First-principles data

metal-ferroelectric-metal stack of (111)-oriented Pca2_1 ZrO2 and Si-terminated CoSi2(111) at zero bias, 6 cation planes thick, fluorite-type CoSi2 strained to fit the film, abrupt single-domain model, polarization counted from cubic fluorite, planes counted from the interface that the polarization points away from by r²SCAN+rVV10 (remark: not checked against measurements) => average atoms-in-molecules (AIM) charge per cation in cation layer 1 2.60 e, average atoms-in-molecules (AIM) charge per cation in cation layer 2 2.68 e, average atoms-in-molecules (AIM) charge per cation in cation layer 3 2.68 e, average atoms-in-molecules (AIM) charge per cation in cation layer 4 2.68 e, average atoms-in-molecules (AIM) charge per cation in cation layer 5 2.68 e, average atoms-in-molecules (AIM) charge per cation in cation layer 6 2.54 e
shorted metal-ferroelectric-metal structure of Pca2_1 Hf0.5Zr0.5O2(001) with Ir(110) as top and bottom electrodes, 8 cation planes thick, ordered alloy, fcc Ir strained to fit the film, abrupt single-domain model, polarization counted from cubic fluorite, polarized from bottom to top, with one O moved from the film's outermost layer into the electrode at the top interface, one per 79 Å², neutral cell, planes counted from the interface that the polarization points away from by r²SCAN+rVV10 (remark: not checked against measurements; an electrode reconstructed; the defect is spread over several sites) => average atoms-in-molecules (AIM) charge per cation in cation layer 1 2.60 e, average atoms-in-molecules (AIM) charge per cation in cation layer 2 2.67 e, average atoms-in-molecules (AIM) charge per cation in cation layer 3 2.67 e, average atoms-in-molecules (AIM) charge per cation in cation layer 4 2.67 e, average atoms-in-molecules (AIM) charge per cation in cation layer 5 2.67 e, average atoms-in-molecules (AIM) charge per cation in cation layer 6 2.67 e
a shorted capacitor of polar (Pca21) Hf0.5Zr0.5O2 (001) between Ta-ended TaC(111) electrodes, 8 cation planes thick, ordered alloy, rock-salt TaC strained to fit the film, abrupt single-domain model, polarization counted from cubic fluorite, planes counted from the interface that the polarization points away from by r²SCAN+rVV10 (remark: not checked against measurements) => average atoms-in-molecules (AIM) charge per cation in cation layer 1 2.34 e, average atoms-in-molecules (AIM) charge per cation in cation layer 2 2.66 e, average atoms-in-molecules (AIM) charge per cation in cation layer 3 2.67 e, average atoms-in-molecules (AIM) charge per cation in cation layer 4 2.67 e, average atoms-in-molecules (AIM) charge per cation in cation layer 5 2.67 e, average atoms-in-molecules (AIM) charge per cation in cation layer 6 2.67 e
a shorted capacitor of wurtzite Al0.67Sc0.33N (0001) between Al(111) electrodes, 6 cation planes thick, ordered alloy with zigzag chains of the rarer cation, fcc Al strained to fit the film, abrupt single-domain model, planes counted from the interface that the polarization points away from by r²SCAN+rVV10 (remark: not checked against measurements; an electrode reconstructed) => average atoms-in-molecules (AIM) charge per cation in cation layer 1 2.22 e, average atoms-in-molecules (AIM) charge per cation in cation layer 2 2.23 e, average atoms-in-molecules (AIM) charge per cation in cation layer 3 2.22 e, average atoms-in-molecules (AIM) charge per cation in cation layer 4 2.23 e, average atoms-in-molecules (AIM) charge per cation in cation layer 5 2.23 e, average atoms-in-molecules (AIM) charge per cation in cation layer 6 2.05 e
a shorted capacitor of polar (Pca21) Hf0.5Zr0.5O2 (001) between O-ended RuO2(100) electrodes, 8 cation planes thick, ordered alloy, rutile RuO2 strained to fit the film, abrupt single-domain model, polarization counted from cubic fluorite, polarized from bottom to top, with one O vacancy in the outermost layer at the bottom interface, one per 79 Å², neutral cell, planes counted from the interface that the polarization points away from by r²SCAN+rVV10 (remark: not checked against measurements; the film became distorted at an interface) => average atoms-in-molecules (AIM) charge per cation in cation layer 1 2.64 e, average atoms-in-molecules (AIM) charge per cation in cation layer 2 2.67 e, average atoms-in-molecules (AIM) charge per cation in cation layer 3 2.67 e, average atoms-in-molecules (AIM) charge per cation in cation layer 4 2.67 e, average atoms-in-molecules (AIM) charge per cation in cation layer 5 2.67 e, average atoms-in-molecules (AIM) charge per cation in cation layer 6 2.67 e
short-circuited MoN(0001)/Pca2_1-Hf0.5Zr0.5O2(111)/MoN(0001) heterostructure with each electrode terminated by its Mo plane, 6 cation planes thick, ordered alloy, NiAs-type MoN strained to fit the film, abrupt single-domain model, polarization counted from cubic fluorite, planes counted from the interface that the polarization points away from by r²SCAN+rVV10 (remark: not checked against measurements; the electrode is strained by up to 5.4%) => average atoms-in-molecules (AIM) charge per cation in cation layer 1 2.50 e, average atoms-in-molecules (AIM) charge per cation in cation layer 2 2.67 e, average atoms-in-molecules (AIM) charge per cation in cation layer 3 2.67 e, average atoms-in-molecules (AIM) charge per cation in cation layer 4 2.67 e, average atoms-in-molecules (AIM) charge per cation in cation layer 5 2.67 e, average atoms-in-molecules (AIM) charge per cation in cation layer 6 2.39 e
a shorted capacitor of tetragonal (P4mm) PbTiO3 (001) between RuO2-ended SrRuO3(001) electrodes, 17 cation planes thick, ending in PbO, at -2% biaxial strain, cubic perovskite SrRuO3 strained to fit the film, abrupt single-domain model, planes counted from the interface that the polarization points away from by r²SCAN+rVV10 (remark: not checked against measurements) => average atoms-in-molecules (AIM) charge per cation in cation layer 1 1.46 e, average atoms-in-molecules (AIM) charge per cation in cation layer 2 2.28 e, average atoms-in-molecules (AIM) charge per cation in cation layer 3 1.43 e, average atoms-in-molecules (AIM) charge per cation in cation layer 4 2.28 e, average atoms-in-molecules (AIM) charge per cation in cation layer 5 1.43 e, average atoms-in-molecules (AIM) charge per cation in cation layer 6 2.28 e
short-circuited Mo(111)/wurtzite Al0.86Sc0.14N(0001)/Mo(111) capacitor, 8 cation planes thick, ordered alloy with zigzag chains of the rarer cation, bcc Mo strained to fit the film, abrupt single-domain model, planes counted from the interface that the polarization points away from by r²SCAN+rVV10 (remark: not checked against measurements; the electrode is strained by up to 5.8%) => average atoms-in-molecules (AIM) charge per cation in cation layer 1 2.30 e, average atoms-in-molecules (AIM) charge per cation in cation layer 2 2.32 e, average atoms-in-molecules (AIM) charge per cation in cation layer 3 2.32 e, average atoms-in-molecules (AIM) charge per cation in cation layer 4 2.32 e, average atoms-in-molecules (AIM) charge per cation in cation layer 5 2.32 e, average atoms-in-molecules (AIM) charge per cation in cation layer 6 2.32 e
polar tetragonal (P4mm) KNbO3(001) slab between the (001) faces of two short-circuited aluminum electrodes, 17 cation planes thick, ending in NbO2, fcc Al strained to fit the film, abrupt single-domain model, planes counted from the interface that the polarization points away from by r²SCAN+rVV10 (remark: not checked against measurements) => average atoms-in-molecules (AIM) charge per cation in cation layer 1 2.43 e, average atoms-in-molecules (AIM) charge per cation in cation layer 2 0.83 e, average atoms-in-molecules (AIM) charge per cation in cation layer 3 2.79 e, average atoms-in-molecules (AIM) charge per cation in cation layer 4 0.83 e, average atoms-in-molecules (AIM) charge per cation in cation layer 5 2.83 e, average atoms-in-molecules (AIM) charge per cation in cation layer 6 0.83 e
shorted metal-ferroelectric-metal structure of Pca2_1 Hf0.5Zr0.5O2(001) with Mo(110) as top and bottom electrodes, 10 cation planes thick, ordered alloy, bcc Mo strained to fit the film, abrupt single-domain model, polarization counted from cubic fluorite, planes counted from the interface that the polarization points away from by r²SCAN+rVV10 (remark: not checked against measurements) => average atoms-in-molecules (AIM) charge per cation in cation layer 1 2.45 e, average atoms-in-molecules (AIM) charge per cation in cation layer 2 2.67 e, average atoms-in-molecules (AIM) charge per cation in cation layer 3 2.67 e, average atoms-in-molecules (AIM) charge per cation in cation layer 4 2.67 e, average atoms-in-molecules (AIM) charge per cation in cation layer 5 2.67 e, average atoms-in-molecules (AIM) charge per cation in cation layer 6 2.67 e
(0001)-oriented wurtzite Al0.67Sc0.33N between short-circuited (001)-oriented TiN electrodes, 8 cation planes thick, ordered alloy with zigzag chains of the rarer cation, rock-salt TiN strained to fit the film, abrupt single-domain model, planes counted from the interface that the polarization points away from by r²SCAN+rVV10 (remark: not checked against measurements; the electrode is strained by up to 5.6%) => average atoms-in-molecules (AIM) charge per cation in cation layer 1 2.21 e, average atoms-in-molecules (AIM) charge per cation in cation layer 2 2.22 e, average atoms-in-molecules (AIM) charge per cation in cation layer 3 2.22 e, average atoms-in-molecules (AIM) charge per cation in cation layer 4 2.23 e, average atoms-in-molecules (AIM) charge per cation in cation layer 5 2.23 e, average atoms-in-molecules (AIM) charge per cation in cation layer 6 2.22 e
a shorted capacitor of tetragonal (P4mm) BaTiO3 (001) between TiN(001) electrodes, 17 cation planes thick, ending in BaO, rock-salt TiN strained to fit the film, abrupt single-domain model, planes counted from the interface that the polarization points away from by r²SCAN+rVV10 (remark: not checked against measurements; the electrode is strained by up to 6.1%) => average atoms-in-molecules (AIM) charge per cation in cation layer 1 1.50 e, average atoms-in-molecules (AIM) charge per cation in cation layer 2 2.18 e, average atoms-in-molecules (AIM) charge per cation in cation layer 3 1.56 e, average atoms-in-molecules (AIM) charge per cation in cation layer 4 2.24 e, average atoms-in-molecules (AIM) charge per cation in cation layer 5 1.56 e, average atoms-in-molecules (AIM) charge per cation in cation layer 6 2.27 e
short-circuited TiN(111)/Pca2_1-Hf0.5Zr0.5O2(001)/TiN(111) heterostructure with each electrode terminated by its Ti plane, 8 cation planes thick, ordered alloy, rock-salt TiN strained to fit the film, abrupt single-domain model, polarization counted from cubic fluorite, polarized from bottom to top, with one O vacancy between cation planes 6 and 7 from the bottom, on a site that is fourfold in the bulk, one per 79 Å², neutral cell, planes counted from the interface that the polarization points away from by r²SCAN+rVV10 (remark: not checked against measurements; the film became distorted at an interface) => average atoms-in-molecules (AIM) charge per cation in cation layer 1 2.19 e, average atoms-in-molecules (AIM) charge per cation in cation layer 2 2.67 e, average atoms-in-molecules (AIM) charge per cation in cation layer 3 2.67 e, average atoms-in-molecules (AIM) charge per cation in cation layer 4 2.67 e, average atoms-in-molecules (AIM) charge per cation in cation layer 5 2.67 e, average atoms-in-molecules (AIM) charge per cation in cation layer 6 2.55 e
shorted metal-ferroelectric-metal structure of Pca2_1 Hf0.5Zr0.5O2(001) with Rh(110) as top and bottom electrodes, 8 cation planes thick, ordered alloy, fcc Rh strained to fit the film, abrupt single-domain model, polarization counted from cubic fluorite, polarized from bottom to top, with one O moved from the film's outermost layer into the electrode at the bottom interface, one per 79 Å², neutral cell, planes counted from the interface that the polarization points away from by r²SCAN+rVV10 (remark: not checked against measurements; the moved atom left the layer that it was put in) => average atoms-in-molecules (AIM) charge per cation in cation layer 1 2.56 e, average atoms-in-molecules (AIM) charge per cation in cation layer 2 2.67 e, average atoms-in-molecules (AIM) charge per cation in cation layer 3 2.67 e, average atoms-in-molecules (AIM) charge per cation in cation layer 4 2.67 e, average atoms-in-molecules (AIM) charge per cation in cation layer 5 2.67 e, average atoms-in-molecules (AIM) charge per cation in cation layer 6 2.67 e
a shorted capacitor of wurtzite GaN (0001) between N-ended WN(0001) electrodes, 8 cation planes thick, NiAs-type WN strained to fit the film, abrupt single-domain model, planes counted from the interface that the polarization points away from by r²SCAN+rVV10 (remark: not checked against measurements; an electrode reconstructed) => average atoms-in-molecules (AIM) charge per cation in cation layer 1 1.59 e, average atoms-in-molecules (AIM) charge per cation in cation layer 2 1.61 e, average atoms-in-molecules (AIM) charge per cation in cation layer 3 1.62 e, average atoms-in-molecules (AIM) charge per cation in cation layer 4 1.62 e, average atoms-in-molecules (AIM) charge per cation in cation layer 5 1.62 e, average atoms-in-molecules (AIM) charge per cation in cation layer 6 1.62 e
shorted Hf0.5Zr0.5O2 FeCAP (Pca21 phase, (001) orientation) with CoSi2(110) on both sides, 8 cation planes thick, ordered alloy, fluorite-type CoSi2 strained to fit the film, abrupt single-domain model, polarization counted from cubic fluorite, planes counted from the interface that the polarization points away from by r²SCAN+rVV10 (remark: not checked against measurements) => average atoms-in-molecules (AIM) charge per cation in cation layer 1 2.50 e, average atoms-in-molecules (AIM) charge per cation in cation layer 2 2.67 e, average atoms-in-molecules (AIM) charge per cation in cation layer 3 2.67 e, average atoms-in-molecules (AIM) charge per cation in cation layer 4 2.67 e, average atoms-in-molecules (AIM) charge per cation in cation layer 5 2.67 e, average atoms-in-molecules (AIM) charge per cation in cation layer 6 2.67 e